Compound & Space group & Method & Result \\
\hline
TbCrTeO6 & P-31c & r²SCAN+U & zz component of the Cr electric-field-gradient tensor in its principal axis system 0.90 ×10²¹ V/m²; η of the EFG at Cr 0.02; magnitude of the Cr quadrupole coupling constant 3.26 MHz; highest Cr NQR frequency 1.63 MHz; zz component of the Te electric-field-gradient tensor in its principal axis system 3.05 ×10²¹ V/m²; η of the EFG at Te 0.04 \\
Ca6P2NS & No. 14 & r2SCAN & zz component of the S electric-field-gradient tensor in its principal axis system -2.70 ×10²¹ V/m²; η of the EFG at S 0.93; magnitude of the S quadrupole coupling constant 4.54 MHz; highest S NQR frequency 2.57 MHz \\
Al3NiMg3Ge2 & No. 189 & r2SCAN & zz component of the Mg electric-field-gradient tensor in its principal axis system -0.72 ×10²¹ V/m²; η of the EFG at Mg 0.08; magnitude of the Mg quadrupole coupling constant 3.48 MHz; highest Mg NQR frequency 1.04 MHz; zz component of the Ni electric-field-gradient tensor in its principal axis system 3.74 ×10²¹ V/m²; η of the EFG at Ni 0.00 \\
C14H14ClNO6 & No. 2 & r²SCAN+rVV10 & zz component of the N electric-field-gradient tensor in its principal axis system -5.98 ×10²¹ V/m²; η of the EFG at N 0.69; magnitude of the N quadrupole coupling constant 2.96 MHz; highest N NQR frequency 2.73 MHz; zz component of the Cl electric-field-gradient tensor in its principal axis system 34.2 ×10²¹ V/m²; η of the EFG at Cl 0.12 \\
Ga4RhNi3 & No. 146 & r2SCAN & zz component of the Ni electric-field-gradient tensor in its principal axis system 1.83 ×10²¹ V/m²; η of the EFG at Ni 0.19; magnitude of the Ni quadrupole coupling constant 7.15 MHz; highest Ni NQR frequency 3.60 MHz; zz component of the Rh electric-field-gradient tensor in its principal axis system 1.52 ×10²¹ V/m²; η of the EFG at Rh 0.00 \\
Mg3Rh2Ga & Fd-3m & r2SCAN & zz component of the Mg electric-field-gradient tensor in its principal axis system -2.25 ×10²¹ V/m²; η of the EFG at Mg 0.31; magnitude of the Mg quadrupole coupling constant 10.8 MHz; highest Mg NQR frequency 3.18 MHz; zz component of the Rh electric-field-gradient tensor in its principal axis system -4.71 ×10²¹ V/m²; η of the EFG at Rh 0.00 \\
Cu3Ca2Si5 & No. 72 & r2SCAN & zz component of the Ca electric-field-gradient tensor in its principal axis system 1.42 ×10²¹ V/m²; η of the EFG at Ca 0.38; magnitude of the Ca quadrupole coupling constant 1.40 MHz; highest Ca NQR frequency 0.296 MHz \\
Sc2NiB4O10 & No. 14 & r²SCAN+U & zz component of the Ni electric-field-gradient tensor in its principal axis system -6.92 ×10²¹ V/m²; η of the EFG at Ni 0.80; magnitude of the Ni quadrupole coupling constant 27.1 MHz; highest Ni NQR frequency 14.9 MHz; zz component of the Sc electric-field-gradient tensor in its principal axis system 3.47 ×10²¹ V/m²; η of the EFG at Sc 0.54 \\